We ran vdW-DF-cx on Ti2CoNiSi2 (R3m, rhombohedral) (remark: doubtful: it includes the strain energy of another functional's geometry) and found that its ΔEf is -0.40 eV atom⁻¹. We ran rSCAN on ordered Ta1.5Nb0.5Mo (I4/mmm, tetragonal) (56% unlike-species pairs, I4/mmm ordering) (remark: doubtful: it includes the strain energy of another functional's geometry) and found that its ΔEf is -0.12 eV atom⁻¹. We ran MACE-MPA-0 (machine-learned potential) on Ni2AgCuIn2 (P3m1, trigonal) and found that its ΔEf is 0.02 eV atom⁻¹. We ran DFT-LDA on Ge2OF2 (P4_2/nmc, tetragonal) (remark: doubtful: it includes the strain energy of another functional's geometry) and found that its ΔEf is -1.79 eV atom⁻¹. We ran HSE06 hybrid DFT on PtCo3Ni (R3m, rhombohedral) (remark: doubtful: the cell isn't fully relaxed) and found that its ΔEf is -0.18 eV atom⁻¹. When TaVPt2Se8 (P-1, triclinic) is calculated with optB88-vdW (remark: doubtful: it includes the strain energy of another functional's geometry), the ΔEf is -0.49 eV atom⁻¹. We ran DFT (PBEsol) on LiGeBiSe3 (P3m1) and found that its ΔEf is -0.55 eV atom⁻¹. When MgIr2Sn2 (P-3m1, trigonal) is calculated with r²SCAN+SOC (remark: doubtful: it includes the strain energy of another functional's geometry), the ΔEf is -0.37 eV atom⁻¹. When NbMnNiAl (F-43m, cubic) is calculated with DFT-LDA, the ΔEf is -0.28 eV atom⁻¹. We ran DFT (PBEsol) on TlSe-type InGaSe2 (I4/mcm) (started as I4cm) and found that its ΔEf is -0.50 eV atom⁻¹. We ran DFT (PBEsol) on Cr6Al2GaB6 (C2/m, monoclinic) and found that its ΔEf is -0.46 eV atom⁻¹. When Cr4Zn2CP (P-3m1, trigonal) is calculated with r2SCAN meta-GGA (remark: doubtful: it relaxed to a cell whose proportions differ from the given one's by over 8%), the ΔEf is 0.10 eV atom⁻¹.